atomic I adsorbed on Si-terminated Mo3Si(110) precovered with 5.9 I per nm², 1.35 nm² cell / rev-vdW-DF2 / shortest bond from adsorbate I to surface Si: 2.56 Å / shortest bond from adsorbate I to surface Mo: 2.85 Å